{"compound": "AlGaAs2(001) covered by TiAl3", "method": "r2SCAN with HSE06 band edges", "remark": "this method failed its lab check", "n-type Schottky barrier height [eV]": 0.52, "p-type Schottky barrier height [eV]": 1.22}
{"compound": "amorphous Ga0.6Al0.4O1.5 on monolayer MoS2", "method": "r2SCAN with hybrid band edges", "remark": "a learned potential made the glass; this method failed its lab check", "CBO (Ga0.6Al0.4O1.5 relative to MoS2) [eV]": 0.703, "VBO (hole barrier) [eV]": 2.592}
{"compound": "I4/mcm Ta2Ni(211) on top of I4/mmm Ba2PbO4(001)", "method": "r2SCAN+rVV10 with HSE06 band edges", "remark": "this method failed a lab check: a barrier's change between two metals on one substrate", "n-type Schottky barrier height [eV]": -0.38, "p-type Schottky barrier height [eV]": 2.79}
{"compound": "AlN(10-10) covered by Tb", "method": "r2SCAN with HSE06 band edges", "remark": "this method failed its lab check; 4f levels left out", "n-type Schottky barrier height [eV]": 2.17, "p-type Schottky barrier height [eV]": 3.44}
{"compound": "P213 CoSi(110) on top of Fm-3m Cs2PbCl6(110)", "method": "r2SCAN+rVV10 with HSE06 band edges", "remark": "this method failed a lab check: a barrier's change between two metals on one substrate", "n-type Schottky barrier height [eV]": 0.13, "p-type Schottky barrier height [eV]": 2.29}
{"compound": "R-3m Bi4Se3(0001) on top of Fd-3m La2Hf2O7(110)", "method": "r2SCAN+rVV10 with HSE06 band edges", "remark": "this method failed a lab check: a barrier's change between two metals on one substrate", "n-type Schottky barrier height [eV]": 3.56, "p-type Schottky barrier height [eV]": 2.34}
{"compound": "Ga2AsP(001) covered by HfSi2", "method": "r2SCAN with HSE06 band edges", "remark": "this method failed a lab check: a barrier's change between two contacts on one III–V crystal; this method failed a lab check: a barrier's change between two nitrides or other such compounds on Si or Ge", "n-type Schottky barrier height [eV]": 1.15, "p-type Schottky barrier height [eV]": 0.66}
{"compound": "6H-SiC(0001) covered by MgAg", "method": "r2SCAN with HSE06 band edges", "remark": "this method failed its lab check", "n-type Schottky barrier height [eV]": 1.13, "p-type Schottky barrier height [eV]": 1.78}
{"compound": "C2/m TiO(001) on top of F-43m BeSe(110)", "method": "r2SCAN+rVV10 with HSE06 band edges", "remark": "this method failed a lab check: a barrier's change between two metals on one substrate", "n-type Schottky barrier height [eV]": 0.94, "p-type Schottky barrier height [eV]": 2.39}
{"compound": "Ge(001) covered by PtSi", "method": "r2SCAN with HSE06 band edges", "n-type Schottky barrier height [eV]": 0.63, "p-type Schottky barrier height [eV]": 0.03}
{"compound": "Cu(001) on YPO4(100)", "method": "r2SCAN+rVV10 with HSE06 band edges", "n-type Schottky barrier height [eV]": 3.43}
{"compound": "RuSb on 4H-SiC(0001)", "method": "r2SCAN with HSE06 band edges", "remark": "this method failed its lab check", "n-type Schottky barrier height [eV]": 1.04, "p-type Schottky barrier height [eV]": 2.10}
{"compound": "Im-3m Na(110) on top of P-3m1 Ge2Sb2Te5(0001)", "method": "r2SCAN+rVV10 with HSE06 band edges", "remark": "this method failed a lab check: a barrier's change between two metals on one substrate", "n-type Schottky barrier height [eV]": -0.28, "p-type Schottky barrier height [eV]": 0.61}
{"compound": "I4/mcm V5Si3(100) on top of P42/mnm MgF2(100)", "method": "r2SCAN+rVV10 with HSE06 band edges", "remark": "this method failed a lab check: a barrier's change between two metals on one substrate", "n-type Schottky barrier height [eV]": 2.33, "p-type Schottky barrier height [eV]": 7.30}
{"compound": "ZnSe(001) covered by TaPt2", "method": "r2SCAN with HSE06 band edges", "remark": "this method failed its lab check", "n-type Schottky barrier height [eV]": 0.83, "p-type Schottky barrier height [eV]": 1.46}
{"compound": "I4/mcm Ta2B(101) on top of P-3m1 BaMg2Sb2(10-11)", "method": "r2SCAN+rVV10 with HSE06 band edges", "remark": "this method failed a lab check: a barrier's change between two metals on one substrate", "n-type Schottky barrier height [eV]": 0.16, "p-type Schottky barrier height [eV]": 1.00}